compound  symmetry  functional  tuned share of exact exchange at short range [%]  spread of the Wannier function that it's tuned on [Å²]
Zn<sub>3</sub>(AsO<sub>4</sub>)<sub>2</sub>  P2<sub>1</sub>/c, #14  an optimally tuned hybrid (PBE-based)  29.4  0.93